The reaction Sn* + 4 F* + 4 Hacac(g) → Sn vacancy + Sn(acac)4(g) + 4 HF(g) at a top Sn atom (originally bonded to 6 F) on (001)-oriented SnF$_{4}$ surface (1.65 nm² cell) was studied in HSE06-D3(BJ)//r²SCAN+rVV10 (remark: r2SCAN+rVV10 missed its lab check on which materials etch), where its overall energy of reaction per atom etched equals 4.52 eV.

The reaction Si-C + HF → Si-F + H-C of one molecule with one Si-C bond in hydrogen-free silicon oxycarbide glass with 9 atomic percent carbon (simulated as Si$_{42}$C$_{10}$O$_{64}$) (at one 1.89 Å bond picked as typical, with the attacked Si bonded to 3 O and 1 C, and the leaving C to 4 Si at angles of 107°, 114° and 117° to the bond, with the molecule beside it, before it reacts) was studied in r²SCAN+rVV10 (remark: the glass is a bond-switching model), where its net charge on the attacked Si by Bader partitioning equals 3.14 e, its partial charge (Bader) on the leaving C equals -2.73 e, its atoms-in-molecules (AIM) net charge of the molecule's fluorine equals -0.80 e and its atoms-in-molecules (AIM) net charge of the transferred hydrogen equals 0.76 e.

regular silicon-silicon bond near the interface of SiO$_{2}$ on Si(001) (0.2 Å into the amorphous SiO2 from interface 2, total charge 0, reaction: Si-Si + HCl → Si-Cl + H-Si) was studied in DFT-HSE06 (remark: one path at one site in one model; an end point may not be fully relaxed; more than one step, with one saddle converged; the path dips below its end; not checked against measurements), where its reverse energy barrier equals 0.89 eV.

Within r²SCAN-D4//PBE0-D3(BJ), the gas-phase reaction Ge(OtBu)4 → Ge(OH)(OtBu)3 + Me2C=CH2 (remark: not checked against measurements) is found to have a ΔH(298 K) of reaction of 66.7 kJ mol⁻¹.